{"formula": "orthorhombic ScNbH2", "sg": "Pmmm, #47", "case": "+1.6% [100] uniaxial strain", "xc": "GGA-PBE", "calculated bandgap [eV]": 0.00}